Simulation summary

PtZnAl4 (I422), -1.6% axial strain in the [001] direction | PBEsol | electronic density of states near the Fermi level (within about 0.2 eV): 0.338 states/eV per atom
MnFe3 (Pm-3m) | PET-OMat-S (machine-learned potential) | heat of formation: 0.06 eV per atom
HfZrSe4 (P21/m) | PBEsol | Se-site bond length averaged over the 2 nearest neighbours: 2.698 Å
Cd2SeS (Pmn21), +1% biaxial strain in the (001) plane | PBE | lowest optical phonon frequency at Γ (imaginary shown as negative): 38.31 cm-1
Nb6WC2N5 (P3m1), +1.5% biaxial strain in the (0001) plane, other dimensions held | PBEsol (remark: doubtful) | energy difference ΔE with respect to the unstrained lattice: 11.26 meV/atom
FeNiCl4 (Cmmm) | PBEsol | electronic density of states near the Fermi level (within about 0.2 eV): 0.792 states/eV per atom | spin polarization near EF: -51.05 % | maximum spin magnetic moment on a single atom: 3.333 μ_B
InB7N8 (Imm2) | PBE+D3(BJ) | ρ: 3.058 g/cm^3 | nearest-neighbor distance averaged over all atoms: 1.503 Å | a-axis lattice constant: 2.620 Å | b: 26.51 Å | length of lattice vector c: 4.730 Å | In-site bond length averaged over the 3 nearest neighbours: 1.786 Å
VNbO4 (I41md), spins alternating (001) planes | r2SCAN | maximum spin magnetic moment on a single atom: 1.643 μ_B
ZrTiSi4 (Amm2) | PBEsol | mean atomic volume: 15.3 Å^3/atom
MgZn2-type TiZn2, biaxial ε∥ = +1.5%, (0001) plane | PBEsol | strain along the (0001) plane normal: -0.945 %
WTiO4 (Cmmm), external pressure of 2.5 GPa | PBEsol | a-axis lattice constant: 6.611 Å | b: 6.836 Å | length of lattice vector c: 2.831 Å | ρ: 7.675 g/cm^3 | nearest-neighbor distance averaged over all atoms: 1.964 Å | smallest first-neighbour distance of titanium: 1.959 Å
Ge2ZrSiO6 (Pmm2) | PBE | average electron effective mass: 0.38 m0